r2SCAN+rVV10 gives the reaction imidazole → C3H3N2* + H* (by C-H scission, with the H going to the surface's N) on bare TiN(100) surface (A = 1.16 nm² per cell) (remark: this method missed its lab check on barriers; its electronic state is in doubt) a transition-state energy relative to the adsorbed state of 1.14 eV and a TS energy relative to separated reactants of 0.00 eV.
r2SCAN on r2SCAN+rVV10 geometries predicts that the reaction Si-O + NH3 → Si-NH2 + H-O of one molecule with one Si-O bond in borophosphosilicate glass with three B and two P to 14 Si (modelled as Si28B6P4O75) (at one 1.61 Å bond picked as typical, with the attacked Si bonded to 4 O, and the leaving O to 2 Si at an angle of 139° to the bond) (remark: not checked against measurements; the glass is a bond-switching model) has an E(pre-reaction complex) − E(empty glass) − E(free molecule) of -0.27 eV.
HISS predicts that interstitial O near the interface of amorphous Al2O3 on bixbyite In2O3(001) (1.9 Å into the amorphous Al2O3 from interface 2, bonded to 2 Al + 1 In at charge +2, bonded to 4 Al at charge -2) (remark: one site in one model; the glass itself may hold the carrier; the defect moves or rebonds away from this site; the same calculation in HSE06 missed its lab check) has a 0/-2 transition level above the VBM of bixbyite In2O3 of 3.01 eV.
rev-vdW-DF2 predicts that Cl(ads) on Ir(111) predosed with Cl to 7.8 atoms per nm² (in-plane cell area 1.03 nm²) (remark: the search may have missed a lower arrangement of the layer) has a minimum adsorbate–surface Cl–Ir distance of 2.44 Å.
PBE0-D3(BJ)//ωB97X-D3(BJ) gives the gas-phase dissociative ionization e⁻ + GeH(NMe2)2 → GeH(NMe2) + NMe2⁺ + 2 e⁻ (remark: not checked against measurements; a ground state's spin is unsure; the ion is taken intact, though it has a lower isomer) a thermodynamic threshold energy at 0 K of 9.96 eV.
r²SCAN gives an In atom (bonded to 6 O; 3.83 Å from the defect) at an O vacancy (charge 0; the missing O was bonded to 3 In and 1 Zn; nearest metals In at 1.9 Å, In at 2.0 Å, In at 2.4 Å, Zn at 2.7 Å and Ga at 3.6 Å) in amorphous In-Ga-Zn-O (In:Ga:Zn = 4:1:1) (remark: such values missed their lab check, which had only other elements; a learned potential made the glass; it may ionize in a larger cell) a C_Q(¹¹⁵In) of 182 MHz and an asymmetry parameter η of the electric field gradient tensor of 0.45.
r²SCAN gives an In atom (bonded to 5 O; 3.85 Å from the defect) at interstitial H (charge -1; as H on metal; nearest metals In at 1.8 Å, In at 2.1 Å, Zn at 2.6 Å, Ga at 3.1 Å and In at 3.2 Å) in amorphous In-Ga-Zn oxide (In:Ga:Zn = 3:1:2) (remark: not checked against measurements; a learned potential made the glass; usually not the lowest form at this charge; without the cell's charged background, about 0.2 eV higher per unit of positive charge; with the core hole its sign may differ) an In 1s binding energy shift in the initial-state approximation, relative to the In mean in the pristine film of 0.05 eV and an initial-state contribution to the In 1s binding energy shift, referenced to the same atom with no defect present of -0.15 eV.
rev-vdW-DF2 predicts that the reaction Ru(acac)3(g) + 3/4 (CH3)3CNH2(g) → Ru(s) + 57/8 C2H4(g) + 3 CO2(g) + 3/4 HCN(g) (acac: acetylacetonate) (remark: this method missed its lab check, putting depositions too far uphill) has a ΔE_elec of reaction of 6.12 eV, a Gibbs free energy of reaction at 200 °C and 1 bar partial pressure of each gas of -1.40 eV, a Gibbs free energy of reaction at 300 °C and 1 bar partial pressure of each gas of -2.81 eV and a Gibbs free energy of reaction at 400 °C and 1 bar partial pressure of each gas of -4.21 eV.
r²SCAN gives polar orthorhombic (Pca21) ZrO2 with Y on 6.25% of the cation sites and Ta on 6.25% of the cation sites ((001) thin film, in-plane biaxial strain 0%, one Zr28Y2Ta2O64 quasirandom supercell, homogeneous ferroelectric switching with the path passing through the tetragonal polymorph) (remark: the same calculation in r2SCAN+rVV10 missed its lab check; probably an upper bound; real films switch at far lower fields) a theoretical intrinsic coercivity from the steepest slope of the polarization-reversal path, forward of 10.6 MV/cm and a backward intrinsic coercive field (maximum-slope estimate from the switching path) of 8.3 MV/cm.
r²SCAN predicts that InGaZnO4 (R3m) with Mg on 6.25% of the Zn sites (7.7×10²⁰ cm⁻³) (crystal with Ga and Zn in separate layers, periodic array of neutral dopants, at the undoped r2SCAN lattice, no spin-orbit coupling) (remark: not checked against measurements) has a number of itinerant carriers in the host bands per dopant of 0.00.
scalar-relativistic Hartree-Fock predicts that an isolated pair of neutral Sc and Pd atoms (lowest electronic state found, relative to the separate atoms) (remark: not checked against measurements) has a pair interaction energy at an interatomic distance of 0.25 Å of 9984.4 eV, a pair interaction energy at an interatomic distance of 0.3 Å of 6642.0 eV, a pair interaction energy at an interatomic distance of 0.35 Å of 4457.0 eV, a pair interaction energy at an interatomic distance of 0.4 Å of 3115.8 eV, a pair interaction energy at an interatomic distance of 0.45 Å of 2248.2 eV and a pair interaction energy at an interatomic distance of 0.5 Å of 1661.6 eV.
PBEsol predicts that wurtzite Zn0.67Mg0.33O with cerium substituted on 2.08% of cation sites and a compensating cation-vacancy concentration of 2.08% of cation sites (0 GPa, Zn30Mg16CeO48 quasirandom supercell, single configuration) (remark: the same calculation in r2SCAN+rVV10 missed its lab check) has an optical dielectric constant normal to the c-axis of 4.17 and an ε∞,∥ of 4.26.